## titanium (Ti) in P6_3/mmc, Be_i diffusion
PBEsol on r²SCAN geometries results
remark: not checked against measurements
highest saddle-point energy along the Be diffusion path relative to bulk Be: 2.12 eV

## Ta in P42/mnm, Rh migration by the interstitial mechanism
PBEsol on r²SCAN geometries results
remark: not checked against measurements
highest saddle-point energy along the Rh diffusion path relative to bulk Rh: 3.07 eV

## tungsten (W) in Pm-3n, Fe_i diffusion
PBEsol on r²SCAN geometries results
remark: not checked against measurements
highest saddle-point energy along the Fe diffusion path relative to bulk Fe: 5.29 eV

## ruthenium monosilicide (RuSi) in Pm-3m, Cr_i diffusion
optB86b-vdW on r²SCAN geometries results
remark: not checked against measurements
highest saddle-point energy along the Cr diffusion path relative to bulk Cr: 6.41 eV
energy of the true interstitial relative to the lowest-energy configuration, in which it occupies a host site: 0.00 eV